Simulation summary

Task: estimate the DFT (r2SCAN) result for the H_i–C_Si pair in 3C-CSi (minimum-energy configuration at every charge state) (remark: not checked against measurements).
Answer: algebraically smallest eigenvalue of Pij, the elastic dipole tensor, in the 0 charge state (positive if the crystal expands) -13.1 eV, second-largest principal component of the elastic dipole tensor for charge state 0 (positive if the defect expands the lattice) -13.1 eV and highest principal component of the elastic dipole tensor, P_max (charge state 0, positive for expansion of the host) 13.6 eV

Task: estimate the hybrid DFT (HSE06) result for the V_Si–P_Ge pair in zincblende GeSi [F-43m, cubic] (atomically ordered alloy, global-minimum geometry for each charge state q) (remark: the spin is unsure; not checked against measurements).
Answer: lowest principal value of the defect elastic dipole, q = -1, Fermi energy at the valence-band maximum (expansion positive) -13.5 eV, second-largest principal value of the elastic dipole tensor Pij at q = -1 with the Fermi level at the valence band edge (positive sign for expansion) -13.5 eV and largest principal value of the elastic dipole tensor in charge state -1 with the Fermi level at the VBM (positive for lattice expansion) -1.5 eV

Q: What does hybrid DFT (HSE06) give for a substitutional vanadium impurity at the Hf site in monoclinic HfO2 [P21/c, monoclinic] (minimum-energy configuration at every charge state) (remark: the supercell may bias an open shell's anisotropy; not checked against measurements)?
A: The algebraically smallest eigenvalue of Pij, the elastic dipole tensor, in the 0 charge state (positive if the crystal expands) is -11.3 eV, the second-largest principal component of the elastic dipole tensor for charge state 0 (positive if the defect expands the lattice) is -7.8 eV and the highest principal component of the elastic dipole tensor, P_max (charge state 0, positive for expansion of the host) is -5.5 eV.

Task: estimate the DFT (PBEsol) result for Zn_Al in θ-Al2Cu (remark: not checked against measurements).
Answer: minimum principal component of the elastic dipole tensor (positive = expansive) -1.9 eV, intermediate eigenvalue of the elastic dipole tensor (positive for lattice expansion) -0.6 eV and maximum eigenvalue of the elastic dipole tensor Pij (positive = expansive) 0.2 eV

Task: estimate the hybrid DFT (HSE06) result for Si on Al's site next to a vacancy of O in alpha-Al2O3 [R-3c] (in its lowest form at each charge) (remark: not checked against measurements).
Answer: lowest principal value of the defect elastic dipole, q = +1, Fermi energy at the valence-band maximum (expansion positive) -9.7 eV, second-largest principal value of the elastic dipole tensor Pij at q = +1 with the Fermi level at the valence band edge (positive sign for expansion) -6.3 eV and largest principal value of the elastic dipole tensor in charge state +1 with the Fermi level at the VBM (positive for lattice expansion) 1.1 eV

Q: What does hybrid DFT (HSE06) give for the C_i–Ga_Si pair in Si (minimum-energy configuration at every charge state)?
A: The lowest principal value of the defect elastic dipole, q = -1, Fermi energy at the valence-band maximum (expansion positive) is -5.7 eV, the second-largest principal value of the elastic dipole tensor Pij at q = -1 with the Fermi level at the valence band edge (positive sign for expansion) is 6.6 eV and the largest principal value of the elastic dipole tensor in charge state -1 with the Fermi level at the VBM (positive for lattice expansion) is 17.8 eV.

Task: estimate the DD-r²SCAN result for Ca_Al in AlN (minimum-energy configuration at every charge state) (remark: not checked against measurements).
Answer: algebraically smallest eigenvalue of Pij, the elastic dipole tensor, in the 0 charge state (positive if the crystal expands) 14.0 eV, second-largest principal component of the elastic dipole tensor for charge state 0 (positive if the defect expands the lattice) 18.2 eV and highest principal component of the elastic dipole tensor, P_max (charge state 0, positive for expansion of the host) 18.7 eV

Task: estimate the hybrid DFT (HSE06) result for the F_N–As_N pair in GaN (minimum-energy configuration at every charge state) (remark: not checked against measurements).
Answer: lowest principal value of the defect elastic dipole, q = +2, Fermi energy at the valence-band maximum (expansion positive) 23.5 eV, second-largest principal value of the elastic dipole tensor Pij at q = +2 with the Fermi level at the valence band edge (positive sign for expansion) 30.9 eV and largest principal value of the elastic dipole tensor in charge state +2 with the Fermi level at the VBM (positive for lattice expansion) 33.6 eV

Q: What does DFT (r2SCAN) give for the H_i–Ge_C pair in diamond (C) (minimum-energy configuration at every charge state)?
A: The lowest principal value of the defect elastic dipole, q = +1, Fermi energy at the valence-band maximum (expansion positive) is 35.4 eV, the second-largest principal value of the elastic dipole tensor Pij at q = +1 with the Fermi level at the valence band edge (positive sign for expansion) is 35.8 eV and the largest principal value of the elastic dipole tensor in charge state +1 with the Fermi level at the VBM (positive for lattice expansion) is 59.1 eV.

Task: estimate the DFT (r2SCAN) result for Cr on Si's site in beta-Si3N4 [P63/m] (in its lowest form at each charge) (remark: the supercell may bias an open shell's anisotropy; not checked against measurements).
Answer: algebraically smallest eigenvalue of Pij, the elastic dipole tensor, in the 0 charge state (positive if the crystal expands) 4.9 eV, second-largest principal component of the elastic dipole tensor for charge state 0 (positive if the defect expands the lattice) 8.3 eV and highest principal component of the elastic dipole tensor, P_max (charge state 0, positive for expansion of the host) 9.7 eV

Q: What does hybrid DFT (HSE06) give for Mn on Zn's site in wurtzite ZnO [P63mc] (in its lowest form at each charge) (remark: not checked against measurements)?
A: The lowest principal value of the defect elastic dipole, q = +2, Fermi energy at the valence-band maximum (expansion positive) is 2.3 eV, the second-largest principal value of the elastic dipole tensor Pij at q = +2 with the Fermi level at the valence band edge (positive sign for expansion) is 4.8 eV and the largest principal value of the elastic dipole tensor in charge state +2 with the Fermi level at the VBM (positive for lattice expansion) is 8.6 eV.

Task: estimate the DD-r²SCAN result for the O_i–Si_In pair in cubic In2O3 (minimum-energy configuration at every charge state) (remark: not checked against measurements).
Answer: lowest principal value of the defect elastic dipole, q = +1, Fermi energy at the valence-band maximum (expansion positive) -8.6 eV, second-largest principal value of the elastic dipole tensor Pij at q = +1 with the Fermi level at the valence band edge (positive sign for expansion) -5.7 eV and largest principal value of the elastic dipole tensor in charge state +1 with the Fermi level at the VBM (positive for lattice expansion) 0.7 eV

Task: estimate the DFT (PBEsol) result for P_i in Ge (most stable configuration on the diffusion path) (remark: a rival form or path lies close; the same calculation in r2SCAN missed its lab check).
Answer: lowest principal value of the defect elastic dipole, q = +1, Fermi energy at the valence-band maximum (expansion positive) 6.7 eV, second-largest principal value of the elastic dipole tensor Pij at q = +1 with the Fermi level at the valence band edge (positive sign for expansion) 8.9 eV and largest principal value of the elastic dipole tensor in charge state +1 with the Fermi level at the VBM (positive for lattice expansion) 15.9 eV

Q: What does DFT (r2SCAN) give for the O_i–H_i pair in monoclinic O2Zr (minimum-energy configuration at every charge state) (remark: the pair may not be bound; not checked against measurements)?
A: The lowest principal value of the defect elastic dipole, q = -3, Fermi energy at the valence-band maximum (expansion positive) is 2.9 eV, the second-largest principal value of the elastic dipole tensor Pij at q = -3 with the Fermi level at the valence band edge (positive sign for expansion) is 12.0 eV and the largest principal value of the elastic dipole tensor in charge state -3 with the Fermi level at the VBM (positive for lattice expansion) is 16.7 eV.

Task: estimate the RPBE result for vanadium (V, which isn't a vacancy) on Ti's site next to a vacancy of Ti in C54 TiSi2 [Fddd] (in the lowest form on its migration path) (remark: a rival form or path lies close; not checked against measurements).
Answer: minimum principal component of the elastic dipole tensor (positive = expansive) -9.5 eV, intermediate eigenvalue of the elastic dipole tensor (positive for lattice expansion) -7.1 eV and maximum eigenvalue of the elastic dipole tensor Pij (positive = expansive) -5.1 eV

Q: What does DFT (r2SCAN) give for interstitial H in InGaZnO4 [P2/m] (with its cations ordered, in the lowest form on its migration path) (remark: a rival form or path lies close; not checked against measurements)?
A: The lowest principal value of the defect elastic dipole, q = +1, Fermi energy at the valence-band maximum (expansion positive) is 1.9 eV, the second-largest principal value of the elastic dipole tensor Pij at q = +1 with the Fermi level at the valence band edge (positive sign for expansion) is 4.9 eV and the largest principal value of the elastic dipole tensor in charge state +1 with the Fermi level at the VBM (positive for lattice expansion) is 10.5 eV.

Task: estimate the DFT (r2SCAN) result for the O_i–P_Si pair in low quartz (O2Si) (minimum-energy configuration at every charge state) (remark: not checked against measurements).
Answer: lowest principal value of the defect elastic dipole, q = -1, Fermi energy at the valence-band maximum (expansion positive) -2.6 eV, second-largest principal value of the elastic dipole tensor Pij at q = -1 with the Fermi level at the valence band edge (positive sign for expansion) 6.6 eV and largest principal value of the elastic dipole tensor in charge state -1 with the Fermi level at the VBM (positive for lattice expansion) 8.0 eV

Q: What does DFT (PBEsol) give for the V_Al–Ge_Al pair in Al (most stable configuration on the diffusion path) (remark: this method missed its lab check)?
A: The minimum principal component of the elastic dipole tensor (positive = expansive) is -2.3 eV, the intermediate eigenvalue of the elastic dipole tensor (positive for lattice expansion) is -2.2 eV and the maximum eigenvalue of the elastic dipole tensor Pij (positive = expansive) is -1.7 eV.

Task: estimate the DFT (r2SCAN) result for interstitial Cl in CuAu-I ordered InGaAs2 [P-4m2] (an ordered alloy, in the lowest form on its migration path) (remark: a rival form or path lies close; not checked against measurements).
Answer: lowest principal value of the defect elastic dipole, q = +1, Fermi energy at the valence-band maximum (expansion positive) 5.5 eV, second-largest principal value of the elastic dipole tensor Pij at q = +1 with the Fermi level at the valence band edge (positive sign for expansion) 6.3 eV and largest principal value of the elastic dipole tensor in charge state +1 with the Fermi level at the VBM (positive for lattice expansion) 20.3 eV

Q: What does hybrid DFT (HSE06) give for Ni_Ga in monoclinic Ga2O3 (minimum-energy configuration at every charge state) (remark: the supercell may bias an open shell's anisotropy; not checked against measurements)?
A: The algebraically smallest eigenvalue of Pij, the elastic dipole tensor, in the 0 charge state (positive if the crystal expands) is -4.7 eV, the second-largest principal component of the elastic dipole tensor for charge state 0 (positive if the defect expands the lattice) is -3.7 eV and the highest principal component of the elastic dipole tensor, P_max (charge state 0, positive for expansion of the host) is 0.9 eV.

Q: What does DD-r²SCAN give for a vacancy of O in rutile GeO2 [P42/mnm] (in its lowest form at each charge) (remark: not checked against measurements)?
A: The lowest principal value of the defect elastic dipole, q = +2, Fermi energy at the valence-band maximum (expansion positive) is -5.2 eV, the second-largest principal value of the elastic dipole tensor Pij at q = +2 with the Fermi level at the valence band edge (positive sign for expansion) is 7.9 eV and the largest principal value of the elastic dipole tensor in charge state +2 with the Fermi level at the VBM (positive for lattice expansion) is 14.2 eV.

Task: estimate the DFT (PBEsol) result for Mg on Ru's site in hcp Ru [P63/mmc] (remark: this method missed its lab check).
Answer: minimum principal component of the elastic dipole tensor (positive = expansive) 3.8 eV, intermediate eigenvalue of the elastic dipole tensor (positive for lattice expansion) 3.8 eV and maximum eigenvalue of the elastic dipole tensor Pij (positive = expansive) 8.2 eV

Q: What does DFT (PBEsol) give for the V_Ta–Ga_Ta pair in θ-NTa (most stable configuration on the diffusion path) (remark: a rival form or path lies close; not checked against measurements)?
A: The minimum principal component of the elastic dipole tensor (positive = expansive) is -21.0 eV, the intermediate eigenvalue of the elastic dipole tensor (positive for lattice expansion) is -5.1 eV and the maximum eigenvalue of the elastic dipole tensor Pij (positive = expansive) is 0.4 eV.

Task: estimate the DFT (r2SCAN) result for Ti on Ga's site in zinc-blende GaP [F-43m] (in its lowest form at each charge) (remark: not checked against measurements).
Answer: algebraically smallest eigenvalue of Pij, the elastic dipole tensor, in the 0 charge state (positive if the crystal expands) 2.6 eV, second-largest principal component of the elastic dipole tensor for charge state 0 (positive if the defect expands the lattice) 2.6 eV and highest principal component of the elastic dipole tensor, P_max (charge state 0, positive for expansion of the host) 4.5 eV

Q: What does DFT (r2SCAN) give for B on Ga's site next to O on As's site in zinc-blende GaAs [F-43m] (in its lowest form at each charge)?
A: The lowest principal value of the defect elastic dipole, q = +1, Fermi energy at the valence-band maximum (expansion positive) is -7.0 eV, the second-largest principal value of the elastic dipole tensor Pij at q = +1 with the Fermi level at the valence band edge (positive sign for expansion) is -4.1 eV and the largest principal value of the elastic dipole tensor in charge state +1 with the Fermi level at the VBM (positive for lattice expansion) is 1.9 eV.

Task: estimate the DFT (r2SCAN) result for N_O in A-La2O3 (minimum-energy configuration at every charge state) (remark: not checked against measurements).
Answer: lowest principal value of the defect elastic dipole, q = -1, Fermi energy at the valence-band maximum (expansion positive) 0.3 eV, second-largest principal value of the elastic dipole tensor Pij at q = -1 with the Fermi level at the valence band edge (positive sign for expansion) 4.7 eV and largest principal value of the elastic dipole tensor in charge state -1 with the Fermi level at the VBM (positive for lattice expansion) 4.7 eV

Q: What does DFT (r2SCAN) give for Al_Si in sinoite (N2OSi2) (minimum-energy configuration at every charge state) (remark: not checked against measurements)?
A: The lowest principal value of the defect elastic dipole, q = -1, Fermi energy at the valence-band maximum (expansion positive) is 5.8 eV, the second-largest principal value of the elastic dipole tensor Pij at q = -1 with the Fermi level at the valence band edge (positive sign for expansion) is 8.2 eV and the largest principal value of the elastic dipole tensor in charge state -1 with the Fermi level at the VBM (positive for lattice expansion) is 9.8 eV.

Task: estimate the DFT (PBEsol) result for H_i in rhombohedral AlLaO3 [R-3c, rhombohedral] (most stable configuration on the diffusion path) (remark: rough, as the host's stress is far from linear; a rival form or path lies close; not checked against measurements).
Answer: lowest principal value of the defect elastic dipole, q = +1, Fermi energy at the valence-band maximum (expansion positive) 0.4 eV, second-largest principal value of the elastic dipole tensor Pij at q = +1 with the Fermi level at the valence band edge (positive sign for expansion) 3.0 eV and largest principal value of the elastic dipole tensor in charge state +1 with the Fermi level at the VBM (positive for lattice expansion) 11.4 eV

Task: estimate the DD-r²SCAN result for Ga_Sn in rutile O2Sn (minimum-energy configuration at every charge state) (remark: not checked against measurements).
Answer: lowest principal value of the defect elastic dipole, q = -1, Fermi energy at the valence-band maximum (expansion positive) -8.6 eV, second-largest principal value of the elastic dipole tensor Pij at q = -1 with the Fermi level at the valence band edge (positive sign for expansion) -5.7 eV and largest principal value of the elastic dipole tensor in charge state -1 with the Fermi level at the VBM (positive for lattice expansion) -4.1 eV

Task: estimate the RPBE result for Fe_Co in B20 CoSi (remark: not checked against measurements).
Answer: minimum principal component of the elastic dipole tensor (positive = expansive) 0.2 eV, intermediate eigenvalue of the elastic dipole tensor (positive for lattice expansion) 1.1 eV and maximum eigenvalue of the elastic dipole tensor Pij (positive = expansive) 1.1 eV

Task: estimate the RPBE result for the V_Rh–Pt_Rh pair in Rh (most stable configuration on the diffusion path) (remark: a rival form or path lies close; the same calculation in PBEsol missed its lab check).
Answer: minimum principal component of the elastic dipole tensor (positive = expansive) -5.2 eV, intermediate eigenvalue of the elastic dipole tensor (positive for lattice expansion) -5.2 eV and maximum eigenvalue of the elastic dipole tensor Pij (positive = expansive) -5.0 eV